Simulation summary

crystal  case  theory  remark  isotropic ¹¹⁵In HFCC [MHz]  smallest-magnitude eigenvalue of the In-115 hyperfine matrix [MHz]  intermediate-magnitude principal value of the ¹¹⁵In hyperfine tensor [MHz]  ¹¹⁵In A-tensor principal value (largest by absolute value) [MHz]
a-In–Ga–Zn–O with cation ratio In:Ga:Zn = 1:3:2  In atom (neighbours O at 2.02, 2.15, 2.15 and 2.61 Å; nearest metal Ga at 2.94 Å; 2.02 Å from the defect) with the most spin in its sphere at an O vacancy with one H 2.4 Å away (charge 0; as H on metal; the missing O was bonded to 2 In, 1 Ga and 1 Zn; the metals nearest to the vacant site are In at 2.0 Å, In at 2.1 Å, Ga at 2.2 Å, Zn at 2.5 Å and Zn at 3.6 Å)  HSE06 on r2SCAN geometries  not checked against measurements; a learned potential made the glass; this method's Ga and In couplings were 30 to 70% too small in two measured radicals; the isotropic part lacks core polarization; this form is never the stable one in HSE06  4662  4567  4571  4848
In₂O₃ with an amorphous structure  In atom (neighbours O at 2.06, 2.14, 2.26, 2.27, 2.32 and 2.40 Å; nearest metal In at 3.19 Å; 5.8 Å from the defect) at an O vacancy holding one H (charge 0; as H on metal; the missing O was bonded to 4 In; nearest metals In at 2.4 Å, In at 2.5 Å, In at 2.5 Å, In at 2.5 Å and In at 2.6 Å)  HSE06 on r2SCAN geometries  not checked against measurements; a learned potential made the glass; it may ionize in a larger cell; this method's Ga and In couplings were 30 to 70% too small in two measured radicals; the isotropic part lacks core polarization; this form is never the stable one in HSE06  85.0  82.0  83.0  88.0
amorphous ternary oxide containing indium and gallium in a mole ratio of 1 to 2  In atom (neighbours O at 2.09, 2.11, 2.16, 2.18, 2.22 and 2.29 Å; nearest metal Ga at 2.88 Å; 4.66 Å from the defect) at an O vacancy with one H 2.5 Å away (charge 0; as H on metal; the missing O was bonded to 1 In and 3 Ga; the metals nearest to the vacant site are Ga at 1.8 Å, Ga at 2.0 Å, Ga at 2.3 Å, In at 2.6 Å and Ga at 3.2 Å)  HSE06 on r2SCAN geometries  not checked against measurements; a learned potential made the glass; this method's Ga and In couplings were 30 to 70% too small in two measured radicals; the isotropic part lacks core polarization; this form is never the stable one in HSE06  53.2  52.1  52.3  55.3
a-InGaZnO₄ at a low density of 5.53 g/cm³  In atom (neighbours O at 2.08, 2.16, 2.17, 2.22, 2.27 and 2.30 Å; nearest metal Zn at 3.01 Å; 4.14 Å from the defect) at an O vacancy with one H 2.1 Å away (charge 0; as H on metal; the missing O was bonded to 2 In and 1 Zn; the metals nearest to the vacant site are In at 2.1 Å, In at 2.1 Å, Zn at 2.4 Å, Zn at 3.6 Å and Zn at 3.6 Å)  r²SCAN  not checked against measurements; a learned potential made the glass; the structure isn't a minimum in HSE06; it may ionize in a larger cell; this method's Ga and In couplings were 30 to 70% too small in two measured radicals; the isotropic part lacks core polarization; this form is never the stable one in HSE06  159  156  156  165
amorphous In-Ga-Zn oxide (In:Ga:Zn = 1:4:1)  In atom (neighbours O at 2.09, 2.11, 2.15, 2.23 and 2.25 Å; nearest metal Zn at 3.19 Å; 4.91 Å from the defect) at an O vacancy holding one H (charge 0; as H on metal; the missing O was bonded to 1 In and 2 Ga; nearest metals Ga at 1.7 Å, Ga at 1.9 Å, In at 2.4 Å, Ga at 3.4 Å and Zn at 3.5 Å)  HSE06 on r2SCAN geometries  not checked against measurements; a learned potential made the glass; it may ionize in a larger cell; this method's Ga and In couplings were 30 to 70% too small in two measured radicals; the isotropic part lacks core polarization; this form is never the stable one in HSE06  208  204  205  214